Computed values

Compound; Symmetry; Theory; Result
Ca2FeP2; Ibam; r²SCAN; "maximum local magnetic moment 3.04 Bohr magnetons; volume magnetization μ0M 0.00 T; energy change from FM to the most stable non-FM ordering -28 meV per magnetic atom"
CoReO4; #65; r2SCAN+U+rVV10; "maximum local magnetic moment 2.58 Bohr magnetons; volume magnetization μ0M 0.00 T; energy change from FM to the most stable non-FM ordering -33 meV per magnetic atom"
CrMoO4; #113; r2SCAN+U; "maximum local magnetic moment 2.44 Bohr magnetons; volume magnetization μ0M 0.73 T; energy change from FM to the most stable non-FM ordering 12 meV per magnetic atom"
V4MnRu4Sn; #166; r²SCAN; "maximum local magnetic moment 2.80 Bohr magnetons; volume magnetization μ0M 0.04 T; magnitude of the spin polarisation of the Fermi-level density of states 10 %; energy change from FM to the most stable non-FM ordering 1 meV per magnetic atom"